formula  case  functional  remark  result
amorphous InGaZnO4 of low density (5.53 g/cm³)  Zn atom (bonded to 5 O at 1.88 to 2.47 Å), defect-free, quenched sample 3  r²SCAN  such values missed their lab check; a learned potential made the glass  C_Q (e²qQ/h) of ⁶⁷Zn 21.3 MHz; asymmetry parameter η of the electric field gradient tensor 0.63
amorphous Ga-Zn oxide (Ga:Zn = 1:5)  Zn atom (bonded to 2 O and 1 H; to 3 O without the defect; 1.75 Å from the defect) at an O vacancy holding one H (charge -1; as H on metal; the missing O was bonded to 4 Zn; nearest metals Zn at 1.8 Å, Zn at 1.8 Å, Zn at 2.2 Å, Zn at 2.7 Å and Zn at 3.3 Å)  LAK on r2SCAN geometries  such values missed their lab check; a learned potential made the glass; metals trap two of the electrons, and in HSE06 such forms are almost never as stable as charge +1; the sign means little, as η is near 1  C_Q (e²qQ/h) of ⁶⁷Zn -44.1 MHz
a-InGaZnO (In:Ga:Zn = 2:2:1)  Zn atom (bonded to 5 O; 2.75 Å from the defect) at interstitial H (charge +1; as a hydroxyl; nearest metals In at 2.5 Å, In at 2.7 Å, In at 2.7 Å, In at 2.7 Å and Zn at 2.7 Å)  HSE06 on r2SCAN geometries  such values missed their lab check; a learned potential made the glass; includes a lasting rearrangement of the glass  C_Q (e²qQ/h) of ⁶⁷Zn -14.3 MHz
amorphous In-Ga-Zn oxide (In:Ga:Zn = 5:1:6)  Zn atom (bonded to 4 O; 3.69 Å from the defect) at an O vacancy holding one H (charge +1; as H on metal; the missing O was bonded to 2 In and 2 Zn; nearest metals Zn at 2.2 Å, In at 2.2 Å, Zn at 2.6 Å, Zn at 2.6 Å and In at 2.7 Å)  HSE06 on r2SCAN geometries  such values missed their lab check; a learned potential made the glass  C_Q (e²qQ/h) of ⁶⁷Zn 15.2 MHz
a-InGaZnO (In:Ga:Zn = 1:1:4)  Zn atom (bonded to 4 O; 1.72 Å from the defect) at an O vacancy (charge 0; the missing O was bonded to 2 Ga and 1 Zn; nearest metals Ga at 1.4 Å, Ga at 1.6 Å, Zn at 1.7 Å, Ga at 3.1 Å and Ga at 3.5 Å)  r²SCAN  such values missed their lab check; a learned potential made the glass  C_Q (e²qQ/h) of ⁶⁷Zn 13.3 MHz; asymmetry parameter η of the electric field gradient tensor 0.20
amorphous indium zinc oxide with an atomic In:Zn ratio of 1:1  Zn atom (bonded to 4 O at 1.92 to 2.03 Å) (the lower in coupling of 2 such), defect-free, quenched sample 3  LAK on r2SCAN geometries  such values missed their lab check; a learned potential made the glass  C_Q (e²qQ/h) of ⁶⁷Zn -12.6 MHz
amorphous indium zinc oxide with an atomic In:Zn ratio of 1:3  Zn atom (bonded to 4 O; 3.46 Å from the defect) at an O vacancy holding one H (charge +1; as H on metal; the missing O was bonded to 1 In and 3 Zn; nearest metals Zn at 2.0 Å, Zn at 2.0 Å, In at 2.4 Å, Zn at 2.4 Å and Zn at 3.2 Å)  HSE06 on r2SCAN geometries  such values missed their lab check; a learned potential made the glass  C_Q (e²qQ/h) of ⁶⁷Zn 41.6 MHz
amorphous gallium zinc oxide with an atomic Ga:Zn ratio of 2:1  Zn atom (bonded to 4 O; 2.54 Å from the defect) at interstitial H (charge +1; as a hydroxyl; nearest metals Zn at 2.2 Å, Zn at 2.4 Å, Zn at 2.5 Å, Ga at 2.7 Å and Zn at 2.9 Å)  HSE06 on r2SCAN geometries  such values missed their lab check; a learned potential made the glass  C_Q (e²qQ/h) of ⁶⁷Zn 23.4 MHz